Simulation summary

r²SCAN+D3(BJ) run on BiSb3SSeTe4 [#8] finished: m_h* (harmonic average over directions) = 0.272 m_e, highest Γ-point phonon frequency of the simulation cell = 209.8 cm^-1, Sb4SSeTe4–Bi4SSeTe4 mixing energy (Cm endmembers as reference) = 7.686 meV atom⁻¹
DFT-PBEsol run on ordered Hg0.25Zn0.25Cd0.5Te [#25] finished: m_h* (harmonic average over directions) = 0.084 m_e, modulus of rigidity (Hill average) = 15.97 GPa, aggregate Young's modulus Y (VRH) = 42.66 GPa, highest Γ-point phonon frequency of the simulation cell = 173.3 cm^-1, HgZn3Te4–HgCd3Te4 mixing energy (Pmm2 endmembers as reference) = 4.592 meV atom⁻¹, ν_H = 0.336
DFT-PBEsol run on Cs2RbMg3H9 [#166] finished: m_h* (harmonic average over directions) = 1.026 m_e, modulus of rigidity (Hill average) = 19.96 GPa, aggregate Young's modulus Y (VRH) = 47.49 GPa, c11 = 51.97 GPa, c12 = 15.04 GPa, c13 = 5.78 GPa
vdW-DF2 run on Ag2HfCl6 [P-31m] (remark: doubtful) finished: m_h* (harmonic average over directions) = 1.929 m_e
LMBJ run on Mg4S3O5 [#146] (remark: doubtful) finished: m_h* (harmonic average over directions) = 3.594 m_e
r²SCAN+rVV10 run on Mg3Cd2ZnO6 [#38] finished: m_h* (harmonic average over directions) = 1.996 m_e, modulus of rigidity (Hill average) = 43.05 GPa, aggregate Young's modulus Y (VRH) = 116.9 GPa, ν_H = 0.357, longitudinal wave velocity of the polycrystalline aggregate = 6.143 km/s
DFT-r2SCAN run on Sr2PI [#164] finished: m_h* (harmonic average over directions) = 1.172 m_e
DFT-PBEsol run on Li2ZnGeS4 [#121] (remark: doubtful) finished: m_h* (harmonic average over directions) = 1.309 m_e
DFT-PBEsol run on BaSb2B2O7 [#155] finished: m_h* (harmonic average over directions) = 1.053 m_e, modulus of rigidity (Hill average) = 25.31 GPa, aggregate Young's modulus Y (VRH) = 68.84 GPa, c11 = 158.5 GPa, c12 = 81.76 GPa
PBEsol+D3(BJ)+SOC run on CaMgSi (calcium magnesium silicide) [#216] finished: m_h* (harmonic average over directions) = 1.082 m_e
DFT-r2SCAN run on HfZr2SnC4 [#156] finished: m_h* (harmonic average over directions) = 1.131 m_e
DFT-PBEsol run on Rb2ZnO2 [Ibam] (remark: doubtful) finished: m_h* (harmonic average over directions) = 5.247 m_e